First-principles data

HSE06 with independent particles, at 193 nm predicts that cubic scandium fluoride [Pm-3m] has a birefringence Δn at 193 nm from the HSE06 band structure (for a photon energy below the direct gap) of 0.000 and a real part of the refractive index at 193 nm from HSE06 bands (provided the direct gap exceeds the photon energy) of 1.50.